DFT results

| Compound | Symmetry | Theory | Result |
|---|---|---|---|
| FeCu<sub>4</sub>ZnAl<sub>2</sub> | #123 | r²SCAN | Cu–Al nearest-neighbor distance 2.53 Å; Fe–Cu nearest-neighbor distance 2.53 Å; Cu–Zn nearest-neighbor distance 2.54 Å |
| TiVCu4Zn2 | P4/mmm | r²SCAN | Cu–Zn nearest-neighbor distance 2.55 Å; V–Cu nearest-neighbor distance 2.55 Å; Ti–Cu nearest-neighbor distance 2.57 Å |